{"formula": "In4AlAs4Sb", "sg": "R3m", "xc": "PET-MAD-S 1.6 (machine-learned potential)", "ΔEf [eV per atom]": -0.36}
{"formula": "Nb8Ag", "sg": "I4/mmm, tetragonal", "xc": "PET-OMat-S (machine-learned potential)", "ΔEf [eV per atom]": 0.07}
{"formula": "Ca2WSe5", "sg": "C2, monoclinic", "xc": "PBEsol", "ΔEf [eV per atom]": -0.92}
{"formula": "LaZnIn2", "sg": "P4/mmm, tetragonal", "xc": "HSE06", "remark": "doubtful: it includes the strain energy of another functional's geometry", "ΔEf [eV per atom]": -0.46}
{"formula": "magnesium fluorozirconate (MgZrF6)", "sg": "Fm-3m, cubic", "xc": "LDA", "remark": "doubtful: it includes the strain energy of another functional's geometry", "ΔEf [eV per atom]": -3.91}
{"formula": "Pt3P2", "sg": "P-4m2, tetragonal", "xc": "LDA", "remark": "doubtful: it includes the strain energy of another functional's geometry", "ΔEf [eV per atom]": -0.28}
{"formula": "Cu3VSe3Te", "sg": "R3m, rhombohedral", "xc": "PBEsol", "ΔEf [eV per atom]": -0.40}
{"formula": "Sn3CSi2", "sg": "Imm2, orthorhombic", "xc": "PBEsol", "ΔEf [eV per atom]": 0.43}